crystal	method	remark	work function of the separated electrode [eV]	unrelaxed work of separation [J/m²]
a-HfSiO<sub>4</sub>–SbTa interface	DFT-r2SCAN	a learned potential made the glass	4.52	0.163
a-HfO<sub>2</sub>–BaCd interface	DFT-r2SCAN	a learned potential made the glass	2.31	2.09
a-ZrO<sub>2</sub>–CrY interface	DFT-r2SCAN	a learned potential made the glass	3.08	4.20
Be3Co on amorphous ZrO2	DFT-r2SCAN	a learned potential made the glass	3.97	3.18
a-HfO<sub>2</sub>–W<sub>3</sub>Tc interface	DFT-r2SCAN	a learned potential made the glass	4.26	2.90
a-HfO<sub>2</sub>–Ti<sub>3</sub>Si interface	DFT-r2SCAN	a learned potential made the glass	3.48	3.65
a-HfO<sub>2</sub>–FeNb interface	DFT-r2SCAN	a learned potential made the glass	3.78	2.84
a-Al<sub>2</sub>O<sub>3</sub>–CrRh interface	DFT-r2SCAN	a learned potential made the glass	4.32	1.98
a-HfO<sub>2</sub>–TaSi interface	DFT-r2SCAN	a learned potential made the glass	4.23	1.83
a-HfSiO<sub>4</sub>–TaZr interface	DFT-r2SCAN	a learned potential made the glass	3.29	2.28
a-ZrO<sub>2</sub>–Sc<sub>3</sub>Al interface	DFT-r2SCAN	a learned potential made the glass	3.18	4.47
a-ZrO<sub>2</sub>–Hf<sub>3</sub>Pb interface	DFT-r2SCAN	a learned potential made the glass	3.55	2.86